Computed values

Ag₂MgSiS₄ (I4̄), electron transport; HSE06+SOC; Seebeck coefficient α for a doping density of 1e+18/cm³ at 300 K -317 μV K⁻¹; Seebeck coefficient α for a doping density of 1e+19/cm³ at 300 K -139 μV K⁻¹; Seebeck coefficient α for a doping density of 1e+20/cm³ at 300 K -37 μV K⁻¹
CsAs₃O₈ (C2/c), p-type conduction; r²SCAN+SOC; Seebeck coefficient α for a doping density of 1e+18/cm³ at 300 K 641 μV K⁻¹; Seebeck coefficient α for a doping density of 1e+19/cm³ at 300 K 443 μV K⁻¹; Seebeck coefficient α for a doping density of 1e+20/cm³ at 300 K 249 μV K⁻¹; Seebeck coefficient α for a doping density of 1e+21/cm³ at 300 K 78 μV K⁻¹
BaMoON₂ (C222₁), p-type conduction; HSE06+SOC; Seebeck coefficient α for a doping density of 1e+18/cm³ at 300 K 588 μV K⁻¹; Seebeck coefficient α for a doping density of 1e+19/cm³ at 300 K 395 μV K⁻¹; Seebeck coefficient α for a doping density of 1e+20/cm³ at 300 K 235 μV K⁻¹; Seebeck coefficient α for a doping density of 1e+21/cm³ at 300 K 141 μV K⁻¹
GeO (Pmn2₁), electron transport; HSE06+SOC; Seebeck coefficient α for a doping density of 1e+18/cm³ at 300 K -508 μV K⁻¹; Seebeck coefficient α for a doping density of 1e+19/cm³ at 300 K -314 μV K⁻¹; Seebeck coefficient α for a doping density of 1e+20/cm³ at 300 K -141 μV K⁻¹; Seebeck coefficient α for a doping density of 1e+21/cm³ at 300 K -34 μV K⁻¹
Y₄AgBiS₈ (R3m), electron transport; HSE06+SOC; Seebeck coefficient α for a doping density of 1e+18/cm³ at 300 K -510 μV K⁻¹; Seebeck coefficient α for a doping density of 1e+19/cm³ at 300 K -316 μV K⁻¹; Seebeck coefficient α for a doping density of 1e+20/cm³ at 300 K -146 μV K⁻¹; Seebeck coefficient α for a doping density of 1e+21/cm³ at 300 K -53 μV K⁻¹
Hg₂CdTe₂S (Cmc2₁), electron transport; r²SCAN+SOC (remark: The undoped crystal's own electrons and holes change the coefficient by 10 μV/K or more up to 10¹⁸ per cm³ at 600 K and up to 10¹⁹ at 900 K, and the second set's often at heavier doping and lower temperature too. Those values hang on the gap, and on giving electrons and holes the same relaxation time. r2SCAN usually makes a gap too narrow. HSE06 gives these bands a gap of 0.47 eV); Seebeck coefficient α for a doping density of 1e+18/cm³ at 300 K -90 μV K⁻¹; Seebeck coefficient α for a doping density of 1e+19/cm³ at 300 K -40 μV K⁻¹
ZnCN₂ (R3̄m), p-type conduction; r²SCAN+SOC; Seebeck coefficient α for a doping density of 1e+18/cm³ at 300 K 733 μV K⁻¹; Seebeck coefficient α for a doping density of 1e+19/cm³ at 300 K 535 μV K⁻¹; Seebeck coefficient α for a doping density of 1e+20/cm³ at 300 K 337 μV K⁻¹; Seebeck coefficient α for a doping density of 1e+21/cm³ at 300 K 141 μV K⁻¹
Ca2Ga2O5 (Ima2), holes; HSE06+SOC; Seebeck coefficient α for a doping density of 1e+18/cm³ at 300 K 596 μV K⁻¹; Seebeck coefficient α for a doping density of 1e+19/cm³ at 300 K 398 μV K⁻¹; Seebeck coefficient α for a doping density of 1e+20/cm³ at 300 K 201 μV K⁻¹; Seebeck coefficient α for a doping density of 1e+21/cm³ at 300 K 40 μV K⁻¹
SrSn₄Te₅ (Immm), electron transport; r²SCAN+SOC (remark: The undoped crystal's own electrons and holes change the coefficient by 10 μV/K or more up to 10¹⁸ per cm³ at 600 K and up to 10¹⁹ at 900 K, and the second set's often at heavier doping and lower temperature too. Those values hang on the gap, and on giving electrons and holes the same relaxation time. r2SCAN usually makes a gap too narrow. HSE06 gives these bands a gap of 0.48 eV); Seebeck coefficient α for a doping density of 1e+18/cm³ at 300 K -335 μV K⁻¹; Seebeck coefficient α for a doping density of 1e+19/cm³ at 300 K -189 μV K⁻¹; Seebeck coefficient α for a doping density of 1e+20/cm³ at 300 K -96 μV K⁻¹; Seebeck coefficient α for a doping density of 1e+21/cm³ at 300 K -41 μV K⁻¹
CuPt-ordered InAs₀.₅P₀.₅, p-type conduction; r²SCAN+SOC (remark: The undoped crystal's own electrons and holes change the coefficient by 10 μV/K or more up to 10¹⁸ per cm³ at 600 K and up to 10¹⁹ at 900 K, and the second set's often at heavier doping and lower temperature too. Those values, of which some even have their sign reversed, hang on the gap, and on giving electrons and holes the same relaxation time. r2SCAN usually makes a gap too narrow. HSE06 gives these bands a gap of 0.74 eV); Seebeck coefficient α for a doping density of 1e+18/cm³ at 300 K 405 μV K⁻¹; Seebeck coefficient α for a doping density of 1e+19/cm³ at 300 K 231 μV K⁻¹; Seebeck coefficient α for a doping density of 1e+20/cm³ at 300 K 109 μV K⁻¹; Seebeck coefficient α for a doping density of 1e+21/cm³ at 300 K 43 μV K⁻¹
PrAuGe (P6₃mc), electron transport; DFT-HSE06; Seebeck coefficient α for a doping density of 1e+18/cm³ at 300 K -10 μV K⁻¹; Seebeck coefficient α for a doping density of 1e+19/cm³ at 300 K -10 μV K⁻¹; Seebeck coefficient α for a doping density of 1e+20/cm³ at 300 K -11 μV K⁻¹; Seebeck coefficient α for a doping density of 1e+21/cm³ at 300 K -18 μV K⁻¹
Sc₂Se₃ (C2/m), p-type conduction; r²SCAN+SOC (remark: The undoped crystal's own electrons and holes change the coefficient by 10 μV/K or more up to 10¹⁸ per cm³ at 900 K, and the second set's often at heavier doping and lower temperature too. Those values hang on the gap, and on giving electrons and holes the same relaxation time. r2SCAN usually makes a gap too narrow. HSE06 gives these bands a gap of 1.24 eV); Seebeck coefficient α for a doping density of 1e+18/cm³ at 300 K 444 μV K⁻¹; Seebeck coefficient α for a doping density of 1e+19/cm³ at 300 K 251 μV K⁻¹; Seebeck coefficient α for a doping density of 1e+20/cm³ at 300 K 93 μV K⁻¹; Seebeck coefficient α for a doping density of 1e+21/cm³ at 300 K 27 μV K⁻¹
C₁₄H₂₄Ag₂F₄O₄S₄ (P1̄), p-type conduction; HSE06+SOC; Seebeck coefficient α for a doping density of 1e+18/cm³ at 300 K 662 μV K⁻¹; Seebeck coefficient α for a doping density of 1e+19/cm³ at 300 K 464 μV K⁻¹; Seebeck coefficient α for a doping density of 1e+20/cm³ at 300 K 266 μV K⁻¹; Seebeck coefficient α for a doping density of 1e+21/cm³ at 300 K 70 μV K⁻¹
Ga₂Te₃ (I4₁md), p-type conduction; HSE06+SOC; Seebeck coefficient α for a doping density of 1e+18/cm³ at 300 K 372 μV K⁻¹; Seebeck coefficient α for a doping density of 1e+19/cm³ at 300 K 189 μV K⁻¹; Seebeck coefficient α for a doping density of 1e+20/cm³ at 300 K 78 μV K⁻¹; Seebeck coefficient α for a doping density of 1e+21/cm³ at 300 K 33 μV K⁻¹
BaNb₄O₁₁ (P6₃22), p-type conduction; r²SCAN+SOC; Seebeck coefficient α for a doping density of 1e+18/cm³ at 300 K 680 μV K⁻¹; Seebeck coefficient α for a doping density of 1e+19/cm³ at 300 K 484 μV K⁻¹; Seebeck coefficient α for a doping density of 1e+20/cm³ at 300 K 302 μV K⁻¹; Seebeck coefficient α for a doping density of 1e+21/cm³ at 300 K 162 μV K⁻¹
Li₃VO₄·6H₂O (R3), electron transport; HSE06+SOC (remark: The electrons are so heavy that they may hop rather than move in bands, which the calculation assumes); Seebeck coefficient α for a doping density of 1e+18/cm³ at 300 K -794 μV K⁻¹; Seebeck coefficient α for a doping density of 1e+19/cm³ at 300 K -595 μV K⁻¹; Seebeck coefficient α for a doping density of 1e+20/cm³ at 300 K -397 μV K⁻¹; Seebeck coefficient α for a doping density of 1e+21/cm³ at 300 K -198 μV K⁻¹
ScAlO₃ (R3̄), p-type conduction; HSE06+SOC; Seebeck coefficient α for a doping density of 1e+18/cm³ at 300 K 793 μV K⁻¹; Seebeck coefficient α for a doping density of 1e+19/cm³ at 300 K 595 μV K⁻¹; Seebeck coefficient α for a doping density of 1e+20/cm³ at 300 K 397 μV K⁻¹; Seebeck coefficient α for a doping density of 1e+21/cm³ at 300 K 207 μV K⁻¹
Ac₂O₃ (P3̄m1), electron transport; HSE06+SOC; Seebeck coefficient α for a doping density of 1e+18/cm³ at 300 K -346 μV K⁻¹; Seebeck coefficient α for a doping density of 1e+19/cm³ at 300 K -162 μV K⁻¹; Seebeck coefficient α for a doping density of 1e+20/cm³ at 300 K -52 μV K⁻¹; Seebeck coefficient α for a doping density of 1e+21/cm³ at 300 K -68 μV K⁻¹
half-Heusler LiZnAs, p-type conduction; HSE06+SOC; Seebeck coefficient α for a doping density of 1e+18/cm³ at 300 K 429 μV K⁻¹; Seebeck coefficient α for a doping density of 1e+19/cm³ at 300 K 239 μV K⁻¹; Seebeck coefficient α for a doping density of 1e+20/cm³ at 300 K 98 μV K⁻¹; Seebeck coefficient α for a doping density of 1e+21/cm³ at 300 K 36 μV K⁻¹
Ca4SeS3 (P4/mmm), holes; HSE06+SOC; Seebeck coefficient α for a doping density of 1e+18/cm³ at 300 K 462 μV K⁻¹; Seebeck coefficient α for a doping density of 1e+19/cm³ at 300 K 272 μV K⁻¹; Seebeck coefficient α for a doping density of 1e+20/cm³ at 300 K 123 μV K⁻¹; Seebeck coefficient α for a doping density of 1e+21/cm³ at 300 K 38 μV K⁻¹
Li2SnS3 (C2/c), electrons; r²SCAN+SOC; Seebeck coefficient α for a doping density of 1e+18/cm³ at 300 K -520 μV K⁻¹; Seebeck coefficient α for a doping density of 1e+19/cm³ at 300 K -325 μV K⁻¹; Seebeck coefficient α for a doping density of 1e+20/cm³ at 300 K -155 μV K⁻¹; Seebeck coefficient α for a doping density of 1e+21/cm³ at 300 K -63 μV K⁻¹
Ag₅AuF₆ (C2/m), electron transport; r²SCAN+SOC (remark: The undoped crystal's own electrons and holes change the coefficient by 10 μV/K or more up to 10¹⁸ per cm³ at 600 K and up to 10¹⁹ at 900 K, and the second set's often at heavier doping and lower temperature too. Those values hang on the gap, and on giving electrons and holes the same relaxation time. r2SCAN usually makes a gap too narrow. HSE06 gives these bands a gap of 1.76 eV); Seebeck coefficient α for a doping density of 1e+18/cm³ at 300 K -541 μV K⁻¹; Seebeck coefficient α for a doping density of 1e+19/cm³ at 300 K -344 μV K⁻¹; Seebeck coefficient α for a doping density of 1e+20/cm³ at 300 K -157 μV K⁻¹; Seebeck coefficient α for a doping density of 1e+21/cm³ at 300 K -35 μV K⁻¹
CdIn4P4S (R3m), holes; HSE06+SOC; Seebeck coefficient α for a doping density of 1e+18/cm³ at 300 K 446 μV K⁻¹; Seebeck coefficient α for a doping density of 1e+19/cm³ at 300 K 256 μV K⁻¹; Seebeck coefficient α for a doping density of 1e+20/cm³ at 300 K 118 μV K⁻¹; Seebeck coefficient α for a doping density of 1e+21/cm³ at 300 K 33 μV K⁻¹
La₆Al₂GeS₁₄ (P3), electron transport; HSE06+SOC; Seebeck coefficient α for a doping density of 1e+18/cm³ at 300 K -552 μV K⁻¹; Seebeck coefficient α for a doping density of 1e+19/cm³ at 300 K -356 μV K⁻¹; Seebeck coefficient α for a doping density of 1e+20/cm³ at 300 K -184 μV K⁻¹; Seebeck coefficient α for a doping density of 1e+21/cm³ at 300 K -61 μV K⁻¹